Simulation summary

formula, space group, method, heat of formation [eV/atom]
InSe2Sm, "R-3m, No. 166", r2SCAN+rVV10, -1.49
Cu3LiS8, "R-3, No. 148", r²SCAN, -0.30
Dy2Ga3Pt4, "R-3m, No. 166", r²SCAN, -0.94
AlPdYb, "Pnma, No. 62", r²SCAN, -0.85
N2NaSb, "R-3m, No. 166", r²SCAN, 0.01
Br2SeZn2, "P-4m2, No. 115", HSE06+D3, -0.93
BaSr2GaS4Cl, I4/mcm, r2SCAN+rVV10, -2.18
H11Mg4Rh2, "P4mm, No. 99", r²SCAN, -0.32
KSrNb2O6, P4/mmm, r²SCAN, -2.98
AsRbS2, "Cc, No. 9", rev-vdW-DF2, -0.68
Y2Ru2Te, P63/mmc, r²SCAN, -0.77
Pd2Pt, "Immm, No. 71", PBEsol, -0.02